At the RPBE level, W at the Σ9 (221)[1-10] symmetric tilt grain boundary in fcc Cu (areal solute density 1.3 atoms/nm²) (remark: the same calculation in r2SCAN missed its lab check) shows a segregation energy from its most stable site in bulk Cu (negative if bound) (most stable site) of -0.14 eV.